{"compound": "Sn2S2SeTe", "space_group": "P3m1", "system": "on the lattice of Zr2S2SeTe", "method": "rVV10", "remark": "without LO-TO splitting", "maximum zone-center phonon frequency (no LO-TO splitting) [cm-1]": 298}
{"compound": "Ir3In2Al", "space_group": "P4/mmm, No. 123", "method": "HSE06", "remark": "without LO-TO splitting", "maximum zone-center phonon frequency (no LO-TO splitting) [cm-1]": 365}
{"compound": "SnZnSeTe", "space_group": "P63mc", "method": "vdW-DF", "remark": "without LO-TO splitting", "maximum zone-center phonon frequency (no LO-TO splitting) [cm-1]": 212}
{"compound": "ScAuIn", "space_group": "F-43m", "method": "r2SCAN", "remark": "without LO-TO splitting", "maximum zone-center phonon frequency (no LO-TO splitting) [cm-1]": 195}